r²SCAN+rVV10 predicts that the reaction MoF6 → MoF5* + F* at a full inhibitor layer of acetylacetone (enol) (bound by Hacac → C5H7O2* + ½ H2; 3.4 per nm²), less one molecule per cell, on bare TiN(100) (1.78 nm² cell) (remark: its electronic state is in doubt; other bonds change too) has an interatomic distance between the reacting molybdenum and fluorine atoms at the transition state of 2.38 Å and an interatomic distance between the reacting fluorine and titanium atoms at the transition state of 1.97 Å.